Calculated properties

r²SCAN predicts that Hf6 Ru1 S1 in P-1 has a calculated VBM–CBM gap of 0.00 eV.

r²SCAN gives neutral interstitial N in Ti3Al (trititanium aluminide) in P6_3/mmc (calculated in a cell of 24 atoms) a calculated HOMO-LUMO energy gap ΔE_HL of 0.000 eV.

PBEsol gives a neutral Pt-site vacancy (next to 2 Ni and 7 Y) in Ni1 Pt2 Y3 in P2_1/m (24 atoms per supercell, pure elements as reference) an energy of formation of 2.87 eV.

r²SCAN gives the (110) face of marshite (copper monoiodide) (8.4-Å-thick slab) an ionization potential of 4.82 eV. Experimentally, CuI (F-43m) has an ionisation energy of 6 eV (photoemission threshold).

PBEsol+SOC gives Co8 Rh1 in I4/mmm a density of states within about 0.2 eV of the Fermi energy of 1.198 states/eV per atom, a maximum local spin moment of 1.637 μB and a largest absolute orbital contribution to an atom's magnetic moment of 0.072 μB.

r²SCAN predicts that a neutral H self-interstitial in Br1 H1 Pb1 Se1 in C2/m (24 atoms per supercell, pure elements as reference) (remark: doubtful: it includes the strain energy of another functional's geometry) has an energy of formation of 1.15 eV.

PBEsol predicts that Hf3ZrCo4Zn4 in Cm has a formation energy of -0.40 eV/atom.

MVS predicts that the Ag1 Al2 Pt1 Ti2(11-20) surface in P-6m2 (8.8-Å-thick slab) has a density of states within about 0.2 eV of the Fermi energy of 0.926 states/eV per atom.